Calculated properties

BeCl₄Cu₂ in No. 121, P = 16 GPa
functional: DFT (PBEsol)
remark: without LO-TO splitting
ω_max(Γ): 636 cm-1

AgO₂Sr in No. 123
functional: PET-OMAD-S (machine-learned potential)
remark: without LO-TO splitting
ω_max(Γ): 563 cm-1

GaO₃Sn in No. 162
functional: PET-OMat-S (machine-learned potential)
remark: without LO-TO splitting
ω_max(Γ): 630 cm-1

WC-type MoN in No. 187, shear strain of +0.75% between the [1-100] and [11-20] directions
functional: r2SCAN meta-GGA
remark: without LO-TO splitting
ω_max(Γ): 506 cm-1

CrCuTa₂ in No. 225
functional: r2SCAN meta-GGA
remark: without LO-TO splitting
ω_max(Γ): 250 cm-1

CuLi₃ in No. 225
functional: MACE-MPA-0 (machine-learned potential)
remark: without LO-TO splitting
ω_max(Γ): 359 cm-1

OSSr₂ in No. 166, lattice parameters set to Ba₂OS values
functional: PET-OMat-S (machine-learned potential)
remark: without LO-TO splitting
ω_max(Γ): 245 cm-1

ClF₅ in No. 36
functional: r²SCAN+D3(BJ)
remark: without LO-TO splitting
ω_max(Γ): 746 cm-1

CsTe₂Y in No. 194
functional: r2SCAN meta-GGA
remark: without LO-TO splitting
ω_max(Γ): 189 cm-1

Au₂NiZn in No. 99
functional: PET-OMat-S (machine-learned potential)
remark: without LO-TO splitting
ω_max(Γ): 207 cm-1

ordered CsNaSe₀.₅Te₀.₅ in No. 99
functional: DFT (PBEsol)
remark: without LO-TO splitting
ω_max(Γ): 181 cm-1

Sn7C in P-43m
functional: DFT (PBEsol)
remark: without LO-TO splitting
ω_max(Γ): 432 cm-1

Mg2Cd2HgTe5 in R3m, at 3 GPa
functional: HSE06 hybrid DFT
remark: without LO-TO splitting
ω_max(Γ): 294 cm-1

Br₆GaRbZn in No. 149
functional: PET-OMAD-S (machine-learned potential)
remark: without LO-TO splitting
ω_max(Γ): 212 cm-1

ordered Mg₀.₅Zn₀.₅BeS₂ in No. 111, ε_biax = -1% in the (001) plane
functional: r2SCAN meta-GGA
remark: without LO-TO splitting
ω_max(Γ): 566 cm-1

GaAl4As5 in I-4
functional: r2SCAN meta-GGA
remark: without LO-TO splitting
ω_max(Γ): 358 cm-1